Computed values

compound  space group  case  method  remark  result
BaHgS2  Pmc2_1  electrons  HSE06+SOC  -  Seebeck coefficient at 900 K (doping 1e+18 per cm³) -519 μV/K; Seebeck coefficient at 900 K (doping 1e+19 per cm³) -323 μV/K; Seebeck coefficient at 900 K (doping 1e+20 per cm³) -145 μV/K
MgCrO4 (magnesium chromate)  Cmcm  -  DFT (r2SCAN)  -  mean phonon frequency (Mg) 295 cm-1; mean phonon frequency (Cr) 456 cm-1; mean phonon frequency (O) 463 cm-1
SrSi2O5  Cmce  -  DFT (r2SCAN)  -  Frohlich mass (hole) 3.4 m_e; Frohlich mass (electron) 0.45 m_e
Ca2Ti7O16  R-3  holes  r2SCAN+SOC  -  Seebeck coefficient at 300 K (doping 1e+18 per cm³) 670 μV/K; Seebeck coefficient at 300 K (doping 1e+19 per cm³) 471 μV/K; Seebeck coefficient at 300 K (doping 1e+20 per cm³) 276 μV/K; Seebeck coefficient at 300 K (doping 1e+21 per cm³) 109 μV/K
Cu2MgO4  I41/a  -  DFT (r2SCAN)  -  isochoric specific heat at 298 K 0.599 J/(g K)
TbAsSe  Pnma  at 300 K  DFT (r2SCAN)  -  cubic forces at classical thermal displacements percent of harmonic 17; four phonon percent of heat carrying phonons scattering 8; tunnelling percent of conductivity 2
NiSnO3  R-3  -  r2SCAN+U  -  formation energy -1.62 eV per atom
ZnMoO4 (zinc molybdate)  C2/c  -  r2SCAN and r2SCAN+rVV10  -  highest polar longitudinal frequency 940 cm-1
Sc5Si3  P6_3/mcm  -  DFT (r2SCAN)  -  phonon energy below which half of the resistivity at 77 K lies 14 meV
Ag3VTe4  P-43m  at 300 kelvin  r2SCAN+rVV10  -  median free path (heat carriers) 59 nm; median speed (heat carriers) 1.0 km/s; median lifetime (heat carriers) 51 ps
Ba2ZnSc(BO3)3  P-1  at 300 kelvin  DFT (r2SCAN)  -  lattice thermal conductivity within one 100 nm grain (a) 1.5 W/(m K); lattice thermal conductivity within one 100 nm grain (b) 1.7 W/(m K); lattice thermal conductivity within one 100 nm grain (c) 1.8 W/(m K)
V4SiTe4S4  F-43m  -  DFT (r2SCAN)  without LO-TO splitting  highest zone-center phonon frequency 417 cm⁻¹